DFT results

PBEsol predicts that orthorhombic KNi2Sb2P2 (space group Immm) (strained +4.5% in shear between [010] and [001]) has a DOS within ~0.2 eV of EF of 0.408 states/eV per atom, a total energy per atom referenced to zero strain of 2.491 meV/atom and a shear stress component of 0.736 GPa.
HSE06 predicts that 6H-zinc sulfide has a theoretical lowest direct band-gap energy E_dir of 3.334 eV. Experimentally, it has a band gap of 3.84 eV (6H).
HSEsol gives trigonal ordered Cd0.125Mg0.875S0.75Se0.25 (space group P3m1) (biaxially strained by +1% in the (0001) plane) a theoretical lowest direct band-gap energy E_dir of 3.276 eV.
PBEsol gives Ti5Pb3 (space group P63/mcm) (-1.2% uniaxial strain along [0001]) a theoretical E_gap of 0.00 eV.
r²SCAN-L gives cubic TiRhCu4 (space group F-43m) a mean atomic volume of 12.7 Å³/atom.
PBEsol gives tetragonal Mo10B4AsP (space group I422) (uniaxial strain ε = -1% along [100]) a DOS within ~0.4 eV of EF of 0.655 states/eV per atom, a total energy per atom referenced to zero strain of 1.304 meV/atom and a σ (uniaxial, tension positive) of -3.369 GPa.
AM05 gives BiSCl (space group Pnma) (on the lattice of BiSBr) an electron band mass of 0.80 m_e.
r²SCAN predicts that orthorhombic KAsS3 (space group Immm) has an E_form of -0.58 eV/atom.
r²SCAN predicts that CoPd (space group R-3m) (at 9 GPa) has a net magnetic moment μ of 1.10 μB per atom. Experiment gives CoPd (Fm-3m) at ambient pressure a saturation moment per atom of 1.16 μB (extrapolated to 0 K and infinite field, magnetic induction).
PBEsol gives tetragonal Ta2Ir5RuGe4 (space group I4/mmm) (biaxially strained by +1.6% in the (001) plane) a theoretical E_gap of 0.00 eV.
PET-OMat-S (machine-learned potential) gives rhombohedral V5C4N (space group R-3m) a lowest zone-center optical phonon frequency (negative if imaginary) of 103.5 1/cm.
r²SCAN gives monoclinic Y6C2N (space group C2/m) a mean atomic volume of 22.3 Å³/atom.
HSE06+BSE gives CaTlO6I (space group P312) an Eb (lowest direct exciton) of 0.715 eV and a refractive index at 589 nm including excitonic effects of 2.036.
r²SCAN predicts that hexagonal Pb3Si3N8 (space group P-6) has an elastic tensor component C33 of 305.7 GPa, an elastic tensor component C44 of 42.73 GPa, a Poisson's ratio (Voigt–Reuss–Hill average) of 0.278, a polycrystalline longitudinal sound velocity of 5.045 km/s, a polycrystalline transverse sound velocity of 2.799 km/s and a Debye characteristic temperature from elastic data of 386.9 K.
rVV10 predicts that trigonal TiSnPt3Se10 (space group P3m1) has an E_form of -0.48 eV/atom.
r²SCAN gives Ga5AlAs2Sb4 (space group C2) a ρ_calc of 5.234 g/cc, a mean distance to the closest neighbouring atom of 2.536 Å, a lattice constant a of 17.91 Å, a unit cell dimension b of 5.992 Å, a lattice parameter c of 5.985 Å and an angle between the a and c axes of the conventional cell of 90.03 °.
PBEsol predicts that orthorhombic PdSn3 (space group Pmmn) (remark: doubtful: the k-mesh, or the interpolation on it, may be too coarse) has a DOS within ~0.2 eV of EF of 0.456 states/eV per atom.
PBEsol predicts that trigonal ordered V3Te0.5Se0.5 (space group P3) has a DOS within ~0.4 eV of EF of 0.632 states/eV per atom and a relative energy E_rel (reference: Pm-3 ordering) of -11.17 meV/atom.
PBEsol predicts that tetragonal Ti2FeCo9 (space group P4/mmm) has a K0 of 119 GPa.
r²SCAN predicts that orthorhombic ordered CaHf0.5Ti1.5Ir2 (space group C222) has a ρ_calc of 9.699 g/cc, a mean distance to the closest neighbouring atom of 2.696 Å, a lattice constant a of 6.049 Å, a unit cell dimension b of 10.93 Å, a lattice parameter c of 6.062 Å and a ⟨dNN⟩ (Ti site, 4-fold coordination) of 2.564 Å.
r²SCAN gives BaMgAg2Nb2O8 (space group P-3) a modulus of rigidity (Hill average) of 32.76 GPa, a modulus of elasticity (Hill average) of 87.59 GPa, an elastic tensor component C11 of 147.5 GPa, an elastic tensor component C12 of 88.08 GPa and an elastic tensor component C13 of 51.91 GPa.
PBEsol predicts that hexagonal LuAu2 (space group P6/mmm) (uniaxial strain ε = +3.6% along [0001]) has a mean atomic volume of 20.4 Å³/atom.
PBEsol predicts that V2PdSi2 (space group P4/mbm) (-2.25% biaxial strain in the (001) plane, other dimensions held) has a DOS within ~0.2 eV of EF of 0.793 states/eV per atom, a total energy per atom referenced to zero strain of 21.44 meV/atom and a mean in-plane normal stress in the tension-positive convention of -11.93 GPa.
MACE-MPA-0 (machine-learned potential) gives monoclinic ordered YZrSe1.5S1.5 (space group Pm) (remark: without LO-TO splitting) a highest phonon wavenumber at q = 0 (without LO–TO splitting) of 293 1/cm.
HSE06 predicts that CsKMnCl4Br2 (space group I-4m2) has a net magnetic moment μ of 0.33 μB per atom.
r²SCAN predicts that monoclinic PbTiAs2O8 (space group C2/m) has an E_form of -1.90 eV/atom.
r²SCAN gives trigonal MgHgCdTe3 (space group P3m1) a mean atomic volume of 34.8 Å³/atom.
LDA gives Ba3Pd2Ag2 (space group Immm) a DOS within ~0.2 eV of EF of 0.475 states/eV per atom.
PBEsol gives MnRu2Al3 (space group P4/mmm) a net magnetic moment μ of 0.44 μB per atom.
HSE06 predicts that trigonal ZnSiSe (space group P3m1) (remark: without LO-TO splitting) has a highest phonon wavenumber at q = 0 (without LO–TO splitting) of 315 1/cm.
rev-vdW-DF2 gives orthorhombic LuSeCl (space group Pmmn) an E_form of -2.07 eV/atom.
HSE06 gives rhombohedral In4BAs3Sb2 (space group R3m) a theoretical E_gap of 0.00 eV.